Formula  Case  Method  Quadrupole coupling eQVzz/h of ²⁷Al [MHz]  Net spin on the atom (in its Voronoi cell) [electrons]
aluminum nitride  lithium–scandium defect pair (LiAl–ScAl), charge 0, spin 1, about Cs symmetry, nucleus: Al with 4 N at 1.87 to 1.88 Å, 1.88 Å from the atom with the most spin, mean of 2 alike  DD-PBE0 on HSE06 geometries  3.22  -0.004
sapphire (aluminum oxide)  vanadium substitutional on aluminum, charge 0, spin 1, about C3 symmetry, nucleus: Al with 6 O at 1.85 to 1.97 Å, 2.81 Å from the atom with the most spin, mean of 3 alike  DD-PBE0 on HSE06 geometries  1.75  0.001